First-principles data

ordered Ga0.25Al0.75N (Pm), Pm order with 38% unlike pairs by r2SCAN+rVV10 (remark: doubtful: it includes the strain energy of another functional's geometry) => formation energy -1.48 eV/atom
Mo2S8VW (Pmm2) by GFN1-xTB (tight binding) => density of states N(E) averaged over approximately E_F ± 0.4 eV 0.439 states/eV per atom
AsBa2Cl2Cs (P-6m2) by revTPSS => calculated bandgap 1.25 eV
InGaAl4N6 (P3m1) by PET-OMat-S (machine-learned potential) => incompressibility 171 GPa
Mg6ZnS7 (R-3m), -2% uniaxial strain along [0001] by DFT-PBEsol => lattice parameter a 3.664 Å, unit cell dimension c 61.22 Å, calculated density 3.049 g/cm^3, average nearest-neighbor distance ⟨d_NN⟩ 2.564 Å, shortest Zn–X distance (X in the first shell) 2.528 Å, longest Zn bond length in the first coordination shell 2.528 Å
F10MnSr2Zn2 (C2/m) by PBE+U => magnetic moment 0.00 μB/atom
In2Ga3AlAs6 (P1) by DFT-PBEsol (remark: doubtful: it relaxed to a cell whose proportions differ from the given one's by over 8%) => electron band mass 0.02 m₀
Cl2P2VW (P-6m2) by r2SCAN+rVV10 (remark: doubtful: the k-mesh, or the interpolation on it, may be too coarse) => density of states N(E) averaged over approximately E_F ± 0.2 eV 0.657 states/eV per atom